Simulation summary

Q: What does HSE06+D3(BJ) give for a neutral S vacancy (V_S) (site 4 of 6) in W2TaS6 in Cm (27-atom cell, from the pure elements) (remark: doubtful: it includes the strain energy of another functional's geometry)?
A: The defect formation energy is 4.0 eV.

Task: estimate the HSE06 hybrid DFT result for a (010)-oriented InBi2O4F surface in C2/m (3.4 Å film).
Answer: mean distance to the nearest neighbour 2.077 Å, distance between the film's outermost nuclei 2.291 Å and shortest distance between two atoms 2.037 Å

Task: estimate the r2SCAN meta-GGA result for a (10-10)-oriented La3Te2S surface in P-3m1 (11.2 Å film).
Answer: work function 3.2 eV

Q: What does v2-sregTM give for PdTa in P4/nmm?
A: The density of states within about 0.4 eV of the Fermi level is 0.601 states/eV per atom.

Task: estimate the HSE12s result for a (100)-oriented slab of Sc5SiSe4 (about 9 Å thick ({310} on the underlying cubic axes), with Te for the outermost Se).
Answer: computed band gap 0.0 eV

Task: estimate the PET-OMat-S (machine-learned potential) result for CuY2Mg2 in Ibam (remark: without LO-TO splitting).
Answer: top optical phonon 249 cm-1

Q: What does WC give for TaRhAl2 in P4/mmm?
A: The density of states within about 0.2 eV of the Fermi level is 0.330 states/eV per atom.

Q: What does HSE06+D3 give for a freestanding sheet of Sr2SeBr2 in R-3m (3 layers)?
A: The computed smallest direct gap is 4.749 eV.

Q: What does HSE06 hybrid DFT give for neutral interstitial F (F_i) in tetragonal barium tungstate (24-atom cell, from the pure elements) (remark: doubtful: it includes the strain energy of another functional's geometry)?
A: The defect formation energy is -0.3 eV.

Task: estimate the GGA-PBEsol result for a neutral Pt-on-Co antisite in Mn6CoPt in P4/mmm (32-atom cell, from the pure elements) (remark: doubtful).
Answer: defect formation energy -0.4 eV

Task: estimate the r2SCAN meta-GGA result for Zn3Fe4 in I4/mmm (remark: doubtful).
Answer: lowest optical phonon at the zone centre (negative if imaginary) 98.95 cm⁻¹

Task: estimate the r2SCAN meta-GGA result for the (001) surface of LaIrGe in P213 (6.5 Å film).
Answer: mean distance to the nearest neighbour 2.525 Å, distance between the film's outermost nuclei 5.135 Å and shortest distance between two atoms 2.366 Å